At the PBE0 level, a neutral O vacancy (2-fold site) in hexagonal lithium potassium sulfate (42 atoms per supercell) shows a theoretical largest gap near E_F of 6.720 eV and a theoretical ε(lowest unoccupied) − ε(highest occupied) of 6.720 eV.